Relaxed structures from a DFT study of interstitial O at the perfect basal screw dislocation in GaN (P63mc)

They can include metastable forms and reference structures, such as a clean host or a free molecule. Learned potentials proposed many of the starting structures, and made any amorphous part.

The defect in the perfect supercell (Ga288N288O, charge +1, net moment 1 μB), relaxed in r2SCAN:
577
Lattice="16.5425 -15.5511 0 16.5425 15.5511 0 0 0 12.7345" pbc="T T T"
Ga 14.671 -12.959 0.011
N 14.699 -11.007 0.003
N 20.222 -10.998 0.009
Ga 12.855 -10.365 0.002
Ga 18.396 -10.319 0.044
N 12.866 -8.415 0.001
N 18.387 -8.387 0.015
N 23.899 -8.411 0.007
Ga 9.191 -7.778 0
Ga 14.699 -7.763 0.007
Ga 20.226 -7.752 0.016
N 9.193 -5.825 0.001
N 14.705 -5.817 0.004
N 20.22 -5.809 0.006
N 25.732 -5.823 0
Ga 7.355 -5.189 0.001
Ga 12.865 -5.182 0.002
Ga 18.38 -5.179 0.004
Ga 23.896 -5.18 0.004
N 7.356 -3.234 0.002
N 12.867 -3.231 0.002
N 18.379 -3.229 0.002
N 23.893 -3.23 0.001
Ga 3.679 -2.6 0.001
Ga 9.196 -2.598 0.003
Ga 14.706 -2.592 0.002
Ga 20.218 -2.591 0.001
N 3.677 -0.636 0.001
N 9.197 -0.645 0.004
N 14.706 -0.641 0.001
N 20.218 -0.639 -0.001
Ga 1.841 -0.01 -0.001
Ga 7.364 -0.01 0.009
Ga 12.87 -0.003 0.003
Ga 18.38 -0.001 0.001
N 7.39 1.944 0.035
N 12.87 1.949 0.004
N 18.38 1.951 0
Ga 3.696 2.602 0.031
Ga 9.221 2.59 0.017
Ga 14.708 2.588 0.002
Ga 20.217 2.59 -0.001
N 9.201 4.543 0.008
N 14.706 4.541 0
Ga 7.37 5.191 0.016
Ga 12.87 5.179 0.002
Ga 18.381 5.179 -0.001
N 12.866 7.132 0
N 23.896 7.134 -0.001
Ga 9.196 7.777 0.004
Ga 14.704 7.767 0
Ga 20.22 7.766 -0.001
N 20.221 9.721 0
Ga 18.383 10.351 0
N 18.385 12.308 0
N 18.393 -13.6 0.083
N 15.62 -13.599 1.586
N 11.943 -11.01 1.591
N 17.46 -11.002 1.61
Ga 15.618 -10.361 1.597
Ga 21.148 -10.363 1.609
N 10.11 -8.417 1.591
N 15.624 -8.412 1.594
N 21.14 -8.413 1.601
Ga 11.945 -7.775 1.593
Ga 17.458 -7.76 1.605
Ga 22.98 -7.771 1.599
N 6.435 -5.825 1.591
N 11.949 -5.824 1.593
N 17.46 -5.814 1.598
N 22.975 -5.821 1.594
Ga 10.111 -5.187 1.593
Ga 15.622 -5.177 1.597
Ga 21.14 -5.175 1.598
Ga 26.65 -5.186 1.592
N 4.597 -3.234 1.59
N 10.112 -3.234 1.595
N 15.624 -3.228 1.595
N 21.137 -3.227 1.594
N 26.648 -3.234 1.589
Ga 6.437 -2.599 1.594
Ga 11.95 -2.595 1.595
Ga 17.462 -2.59 1.594
Ga 22.974 -2.59 1.592
Ga 28.484 -2.598 1.587
N 0.916 -0.647 1.581
N 6.436 -0.643 1.597
N 11.952 -0.643 1.595
N 17.462 -0.639 1.593
N 22.973 -0.639 1.589
N 28.485 -0.644 1.583
Ga 4.602 -0.005 1.599
Ga 10.117 -0.006 1.598
Ga 15.625 -0.002 1.594
Ga 21.135 -0.001 1.591
Ga 26.645 -0.004 1.587
Ga 32.162 -0.008 1.584
N 10.124 1.947 1.606
N 15.625 1.95 1.593
N 26.644 1.949 1.587
N 4.608 1.951 1.611
N 21.135 1.951 1.59
Ga 6.449 2.59 1.609
Ga 11.96 2.588 1.599
Ga 17.463 2.588 1.592
Ga 22.971 2.59 1.589
Ga 28.475 2.589 1.587
N 6.438 4.543 1.6
N 11.952 4.541 1.595
N 17.463 4.541 1.591
N 22.975 4.543 1.59
Ga 10.118 5.183 1.599
Ga 15.625 5.177 1.592
Ga 21.137 5.179 1.591
Ga 26.646 5.182 1.59
N 10.111 7.134 1.596
N 15.623 7.131 1.59
N 21.139 7.133 1.591
Ga 11.949 7.772 1.592
Ga 17.461 7.766 1.59
Ga 22.977 7.771 1.591
N 11.945 9.725 1.589
N 17.459 9.721 1.588
Ga 15.621 10.358 1.587
Ga 21.14 10.36 1.591
N 15.621 12.314 1.584
Ga 17.458 12.947 1.587
Ga 17.456 -12.955 1.653
N 18.393 -13.613 3.191
Ga 14.684 -12.962 3.173
N 14.7 -11.009 3.184
N 20.218 -11.009 3.194
Ga 12.86 -10.367 3.182
Ga 18.384 -10.357 3.199
N 12.866 -8.416 3.184
N 18.382 -8.41 3.192
N 23.896 -8.416 3.19
Ga 9.19 -7.778 3.183
Ga 14.702 -7.773 3.186
Ga 20.221 -7.769 3.191
N 9.192 -5.825 3.184
N 14.705 -5.823 3.187
N 20.219 -5.82 3.187
N 25.73 -5.825 3.183
Ga 7.355 -5.189 3.184
Ga 12.867 -5.184 3.186
Ga 18.381 -5.178 3.19
Ga 23.894 -5.183 3.186
N 7.354 -3.234 3.185
N 12.868 -3.233 3.186
N 18.381 -3.229 3.187
N 23.891 -3.232 3.183
N 29.404 -3.237 3.178
Ga 3.678 -2.602 3.182
Ga 9.194 -2.597 3.186
Ga 14.706 -2.592 3.187
Ga 20.218 -2.588 3.186
Ga 25.727 -2.595 3.18
N 3.677 -0.644 3.186
N 9.193 -0.643 3.188
N 14.707 -0.641 3.186
N 20.218 -0.638 3.184
N 25.727 -0.643 3.177
N 31.238 -0.646 3.168
Ga 1.838 -0.018 3.173
Ga 7.357 -0.006 3.19
Ga 12.87 -0.004 3.187
Ga 18.38 -0.001 3.185
Ga 23.889 -0.002 3.181
Ga 29.398 -0.008 3.175
N 7.359 1.948 3.198
N 12.873 1.948 3.189
N 29.396 1.948 3.175
N 18.381 1.951 3.184
N 23.888 1.951 3.18
Ga 3.686 2.589 3.2
Ga 9.2 2.588 3.192
Ga 14.71 2.587 3.186
Ga 20.218 2.588 3.183
Ga 25.721 2.59 3.177
N 9.193 4.541 3.188
N 14.707 4.54 3.184
N 20.22 4.541 3.182
N 25.73 4.543 3.181
Ga 7.359 5.184 3.192
Ga 12.871 5.179 3.186
Ga 18.382 5.177 3.182
Ga 23.892 5.181 3.182
N 12.866 7.132 3.184
N 18.382 7.13 3.18
N 23.895 7.134 3.183
Ga 9.192 7.774 3.187
Ga 14.704 7.767 3.181
Ga 20.22 7.768 3.182
N 14.701 9.721 3.178
N 20.22 9.723 3.181
Ga 12.863 10.36 3.181
Ga 18.381 10.355 3.178
N 18.382 12.311 3.172
Ga 14.698 12.948 3.175
Ga 17.446 -12.961 4.732
N 15.61 -13.606 4.758
N 11.943 -11.009 4.772
N 17.458 -11.009 4.784
Ga 15.617 -10.365 4.774
Ga 21.143 -10.366 4.781
N 10.109 -8.416 4.775
N 15.624 -8.416 4.777
N 21.138 -8.416 4.782
Ga 11.946 -7.776 4.775
Ga 17.459 -7.77 4.782
Ga 22.978 -7.774 4.78
N 6.435 -5.826 4.775
N 11.949 -5.825 4.777
N 17.462 -5.822 4.78
N 22.974 -5.823 4.778
Ga 10.111 -5.187 4.776
Ga 15.623 -5.182 4.778
Ga 21.138 -5.179 4.778
Ga 26.649 -5.188 4.774
N 4.597 -3.236 4.773
N 10.111 -3.234 4.777
N 15.624 -3.232 4.778
N 21.137 -3.229 4.777
N 26.645 -3.235 4.772
Ga 6.436 -2.599 4.775
Ga 11.95 -2.595 4.778
Ga 17.462 -2.591 4.778
Ga 22.974 -2.591 4.775
Ga 28.48 -2.6 4.767
N 0.907 -0.658 4.75
N 6.432 -0.643 4.78
N 11.95 -0.643 4.778
N 17.462 -0.64 4.777
N 22.974 -0.639 4.774
N 28.477 -0.647 4.762
Ga 4.597 -0.007 4.779
Ga 10.114 -0.006 4.779
Ga 15.625 -0.002 4.778
Ga 21.136 -0.001 4.776
Ga 26.64 -0.005 4.768
Ga 32.154 -0.015 4.759
N 4.599 1.949 4.796
N 10.115 1.948 4.781
N 26.635 1.948 4.767
N 15.626 1.95 4.778
N 21.136 1.951 4.775
Ga 6.439 2.59 4.782
Ga 11.954 2.587 4.778
Ga 17.464 2.588 4.776
Ga 22.973 2.589 4.774
Ga 28.463 2.59 4.76
N 6.435 4.542 4.783
N 11.95 4.54 4.777
N 17.463 4.541 4.775
N 22.976 4.542 4.774
Ga 10.115 5.181 4.779
Ga 15.625 5.176 4.775
Ga 21.138 5.178 4.774
Ga 26.646 5.183 4.773
N 10.109 7.133 4.778
N 15.622 7.128 4.772
N 21.14 7.131 4.772
Ga 11.947 7.77 4.775
Ga 17.46 7.762 4.77
Ga 22.977 7.771 4.774
N 11.943 9.723 4.771
N 17.458 9.714 4.765
Ga 15.62 10.352 4.769
Ga 21.14 10.358 4.772
N 15.618 12.307 4.766
Ga 17.455 12.938 4.759
N 18.377 -13.622 6.293
Ga 14.641 -12.963 6.321
N 31.224 -0.656 6.341
Ga 1.826 -0.035 6.337
N 29.37 1.943 6.348
N 18.387 12.287 6.339
N 14.7 -11.011 6.365
N 20.219 -11.006 6.38
Ga 12.857 -10.366 6.364
Ga 18.386 -10.358 6.369
N 12.867 -8.416 6.368
N 18.381 -8.416 6.375
N 23.896 -8.415 6.372
Ga 9.19 -7.778 6.367
Ga 14.703 -7.774 6.368
Ga 20.219 -7.764 6.367
N 9.192 -5.825 6.368
N 14.706 -5.824 6.37
N 20.217 -5.818 6.369
N 25.731 -5.825 6.367
Ga 7.355 -5.189 6.367
Ga 12.867 -5.185 6.369
Ga 18.379 -5.181 6.372
Ga 23.895 -5.181 6.368
N 7.354 -3.233 6.368
N 12.868 -3.233 6.369
N 18.38 -3.231 6.37
N 23.892 -3.231 6.367
N 29.396 -3.24 6.359
Ga 3.676 -2.608 6.363
Ga 9.194 -2.597 6.369
Ga 14.706 -2.593 6.369
Ga 20.218 -2.591 6.369
Ga 25.729 -2.594 6.365
N 3.67 -0.644 6.373
N 9.192 -0.643 6.371
N 14.706 -0.641 6.369
N 20.218 -0.64 6.368
N 25.73 -0.642 6.364
Ga 7.356 -0.01 6.369
Ga 12.869 -0.004 6.37
Ga 18.381 -0.001 6.369
Ga 23.891 -0.002 6.366
Ga 29.388 -0.012 6.353
N 7.361 1.946 6.369
N 12.87 1.949 6.37
N 18.381 1.951 6.368
N 23.891 1.951 6.366
Ga 3.667 2.596 6.373
Ga 9.203 2.588 6.37
Ga 14.708 2.587 6.369
Ga 20.218 2.589 6.367
Ga 25.726 2.588 6.365
N 9.195 4.54 6.37
N 14.706 4.54 6.367
N 20.22 4.542 6.366
N 25.732 4.542 6.366
Ga 7.364 5.186 6.369
Ga 12.868 5.177 6.369
Ga 18.381 5.177 6.366
Ga 23.893 5.18 6.366
N 12.864 7.13 6.367
N 18.381 7.132 6.365
N 23.896 7.133 6.366
Ga 9.193 7.775 6.369
Ga 14.702 7.762 6.363
Ga 20.221 7.763 6.364
N 14.697 9.714 6.358
N 20.223 9.716 6.363
Ga 18.384 10.337 6.352
Ga 12.86 10.357 6.363
Ga 14.688 12.939 6.352
Ga 17.316 -12.932 7.729
N 15.54 -13.621 7.906
Ga 21.163 -10.328 7.943
N 0.869 -0.742 7.876
Ga 32.139 -0.034 7.928
N 15.595 12.287 7.947
Ga 17.433 12.874 7.911
N 11.947 -11.011 7.957
N 17.461 -11.03 7.967
Ga 15.611 -10.359 7.96
N 10.11 -8.418 7.958
N 15.625 -8.416 7.962
N 21.143 -8.393 7.958
Ga 11.945 -7.776 7.959
Ga 17.465 -7.778 7.97
Ga 22.985 -7.763 7.962
N 6.437 -5.828 7.958
N 11.949 -5.825 7.96
N 17.463 -5.828 7.965
N 22.977 -5.817 7.961
Ga 10.111 -5.187 7.96
Ga 15.625 -5.182 7.961
Ga 21.137 -5.182 7.963
Ga 26.65 -5.187 7.958
N 4.6 -3.243 7.951
N 10.111 -3.234 7.961
N 15.625 -3.232 7.961
N 21.136 -3.231 7.961
N 26.648 -3.234 7.957
Ga 6.438 -2.598 7.958
Ga 11.95 -2.594 7.961
Ga 17.462 -2.59 7.961
Ga 22.974 -2.592 7.959
Ga 28.484 -2.599 7.954
N 6.429 -0.638 7.964
N 11.949 -0.642 7.961
N 17.462 -0.64 7.96
N 22.974 -0.64 7.958
N 28.486 -0.644 7.954
Ga 4.591 -0.013 7.964
Ga 10.114 -0.005 7.962
Ga 15.625 -0.002 7.961
Ga 21.136 -0.001 7.959
Ga 26.646 -0.004 7.956
N 10.115 1.949 7.962
N 26.647 1.949 7.957
N 4.593 1.955 7.979
N 15.625 1.95 7.96
N 21.137 1.952 7.959
Ga 6.471 2.592 7.951
Ga 11.954 2.587 7.961
Ga 17.463 2.589 7.959
Ga 22.973 2.589 7.958
Ga 28.48 2.587 7.955
N 6.442 4.544 7.963
N 11.949 4.54 7.961
N 17.462 4.542 7.959
N 22.976 4.542 7.958
Ga 10.115 5.181 7.962
Ga 15.625 5.177 7.959
Ga 21.138 5.179 7.958
Ga 26.648 5.181 7.957
N 10.109 7.133 7.961
N 15.622 7.131 7.957
N 21.14 7.133 7.958
Ga 11.948 7.77 7.959
Ga 17.461 7.765 7.956
Ga 22.978 7.769 7.958
N 11.945 9.723 7.957
N 17.458 9.722 7.953
Ga 15.609 10.337 7.953
Ga 21.142 10.351 7.953
N 18.13 -13.965 9.126
Ga 14.699 -12.955 9.535
Ga 12.859 -10.368 9.548
Ga 14.699 -7.765 9.549
N 29.404 -3.236 9.547
Ga 3.696 -2.637 9.55
Ga 25.73 -2.593 9.549
N 25.73 -0.641 9.548
N 31.249 -0.644 9.542
Ga 1.805 -0.294 9.488
Ga 23.891 -0.002 9.549
Ga 29.404 -0.006 9.544
N 29.412 1.95 9.549
N 23.892 1.951 9.549
Ga 25.727 2.589 9.548
N 20.219 4.543 9.55
N 25.733 4.542 9.549
Ga 23.894 5.18 9.55
N 18.381 7.134 9.549
Ga 20.22 7.768 9.549
N 20.22 9.726 9.549
Ga 12.862 10.36 9.549
Ga 18.38 10.352 9.546
N 18.376 12.319 9.538
Ga 14.698 12.944 9.543
N 14.707 -11.006 9.554
N 20.277 -10.941 9.564
Ga 18.392 -10.401 9.572
N 12.867 -8.417 9.55
N 18.384 -8.441 9.558
N 23.895 -8.412 9.555
Ga 9.191 -7.779 9.55
Ga 20.219 -7.774 9.557
N 9.192 -5.825 9.551
N 14.705 -5.819 9.551
N 20.217 -5.824 9.555
N 25.732 -5.824 9.551
Ga 7.355 -5.189 9.55
Ga 12.866 -5.182 9.552
Ga 18.381 -5.18 9.555
Ga 23.897 -5.178 9.552
N 7.354 -3.233 9.551
N 12.868 -3.232 9.553
N 18.38 -3.231 9.553
N 23.893 -3.229 9.551
Ga 9.194 -2.596 9.552
Ga 14.706 -2.593 9.553
Ga 20.218 -2.59 9.552
N 3.686 -0.666 9.557
N 9.192 -0.642 9.554
N 14.706 -0.641 9.552
N 20.218 -0.639 9.551
Ga 7.359 -0.005 9.556
Ga 12.87 -0.004 9.553
Ga 18.381 -0.001 9.552
N 12.87 1.949 9.553
N 7.362 1.953 9.559
N 18.381 1.952 9.551
Ga 9.208 2.59 9.555
Ga 14.708 2.588 9.552
Ga 20.218 2.589 9.55
Ga 4.001 2.727 9.614
N 9.196 4.543 9.555
N 14.706 4.541 9.551
Ga 7.364 5.189 9.558
Ga 12.868 5.178 9.553
Ga 18.381 5.179 9.55
N 12.864 7.13 9.551
N 23.897 7.133 9.55
Ga 9.194 7.776 9.553
Ga 14.702 7.763 9.551
N 14.698 9.715 9.55
O 18.694 -13.191 10.081
N 15.637 -13.595 11.136
N 11.947 -11.008 11.141
Ga 15.592 -10.327 11.15
N 10.111 -8.417 11.142
N 15.617 -8.393 11.145
Ga 11.946 -7.775 11.143
Ga 17.464 -7.774 11.146
Ga 22.988 -7.761 11.149
N 6.437 -5.827 11.143
N 11.949 -5.824 11.144
N 17.463 -5.825 11.145
N 22.978 -5.815 11.145
Ga 10.111 -5.187 11.143
Ga 15.624 -5.183 11.145
Ga 21.139 -5.179 11.145
Ga 26.651 -5.186 11.143
N 4.601 -3.241 11.148
N 10.111 -3.234 11.144
N 15.624 -3.232 11.145
N 21.137 -3.229 11.143
N 26.649 -3.233 11.141
Ga 6.441 -2.6 11.146
Ga 11.95 -2.594 11.144
Ga 17.462 -2.59 11.144
Ga 22.974 -2.591 11.143
Ga 28.485 -2.597 11.138
N 0.917 -0.668 11.146
N 6.438 -0.643 11.148
N 11.95 -0.641 11.145
N 17.462 -0.639 11.143
N 22.974 -0.639 11.141
N 28.488 -0.643 11.135
Ga 10.115 -0.004 11.147
Ga 15.625 -0.002 11.144
Ga 21.136 -0.001 11.142
Ga 26.647 -0.003 11.138
Ga 32.169 -0.013 11.131
N 10.116 1.95 11.149
N 15.625 1.95 11.144
N 21.136 1.952 11.142
N 26.649 1.95 11.139
Ga 11.956 2.588 11.146
Ga 17.462 2.589 11.143
Ga 22.973 2.59 11.141
Ga 28.481 2.59 11.135
N 11.951 4.54 11.145
N 17.462 4.542 11.142
N 22.976 4.543 11.141
Ga 10.116 5.183 11.148
Ga 15.625 5.178 11.143
Ga 21.138 5.18 11.141
Ga 26.648 5.182 11.141
N 10.109 7.135 11.146
N 15.623 7.131 11.142
N 21.139 7.134 11.141
Ga 11.948 7.771 11.143
Ga 17.461 7.767 11.141
Ga 22.978 7.77 11.142
N 11.945 9.725 11.141
N 17.46 9.725 11.139
Ga 15.617 10.35 11.139
Ga 21.142 10.353 11.145
N 15.614 12.307 11.137
N 17.439 -10.939 11.197
Ga 21.171 -10.32 11.182
N 21.146 -8.388 11.158
Ga 4.605 -0.009 11.151
N 4.679 1.952 11.205
Ga 6.514 2.595 11.189
N 6.451 4.548 11.157
Ga 17.451 12.913 11.153
Ga 17.351 -12.823 11.438
N 29.406 -3.234 12.73
Ga 25.73 -2.594 12.732
N 25.73 -0.641 12.729
N 31.247 -0.639 12.721
Ga 23.891 -0.001 12.732
Ga 29.402 -0.01 12.727
N 29.398 1.946 12.728
N 23.892 1.951 12.732
Ga 25.727 2.59 12.73
N 20.219 4.543 12.733
N 25.732 4.543 12.732
Ga 23.893 5.181 12.733
N 18.381 7.133 12.732
N 14.701 9.722 12.732
Ga 12.864 10.362 12.732
Ga 14.698 12.952 12.729
